Crystal	Space group	Case	Theory	Result
Pt2SiGe2	Cm	-	DFT-PBEsol	electronic DOS in a window of about ±0.2 eV centered on the Fermi energy 0.334 states/eV per atom
orthorhombic Ni2S	Cmcm, No. 63	-	optB86b-vdW	electronic DOS in a window of about ±0.2 eV centered on the Fermi energy 1.000 states/eV per atom
cubic MgHfPtZn	F-43m, No. 216	-1.5% biaxial strain in the (001) plane	HSE12s	electronic DOS in a window of about ±0.2 eV centered on the Fermi energy 0.361 states/eV per atom; ⟨vF⟩ 5.036 10⁵ m/s; strain energy 2.874 meV per atom; half-trace of the in-plane stress tensor (compression negative) -1.827 GPa
tetragonal HfZrZn2	P4mm, No. 99	-	vdW-DF3-opt2	electronic DOS in a window of about ±0.2 eV centered on the Fermi energy 0.714 states/eV per atom; ⟨vF⟩ 3.516 10⁵ m/s